Task: estimate the rev-vdW-DF2 result for NiCp2 adsorbed on Al-terminated Ni2Al3(10-11).
Answer: ZPE change on adsorption 0 eV, adsorbate net charge from Bader charge analysis -1.26 e, adsorption-induced work function change at a coverage of one adsorbate per 1.93 nm² 0.19 eV and largest harmonic frequency of the adsorbed species 3154 1/cm